cubic Hf2RhRu (Fm-3m) was studied in PET-OMat-S (machine-learned potential), where its formation enthalpy equals -0.81 eV/atom.
tetragonal AsK2Mg2P (P4mm) (superlattice with a 1 + 1 repeat) was studied in PBEsol, where its formation enthalpy equals -0.67 eV/atom.
Within r2SCAN, NiZnGa (Imma) is found to have a formation enthalpy of -0.28 eV/atom.
Li3ScPd4 (Im-3m) was studied in PET-OMAD-S (machine-learned potential), where its formation enthalpy equals -0.56 eV/atom.
Within HSE06, orthorhombic Pt3Sc2Ta (Immm) is found to have a formation enthalpy of -1.15 eV/atom.
Within rev-vdW-DF2, B1 lead monosulfide is found to have a formation enthalpy of -0.72 eV/atom. Experimentally, it has a formation enthalpy of -98.6 kJ/mol (B1, 298.15 K).
Within HSE06, monoclinic Ba4I4S3Se (C2) is found to have a formation enthalpy of -1.82 eV/atom.
rhombohedral caesium nitrate (R32) was studied in r2SCAN, where its formation enthalpy equals -1.04 eV/atom. In the lab, CsNO3 (P31) shows a formation enthalpy of -506 kJ/mol, or -1.05 eV/atom (298 K).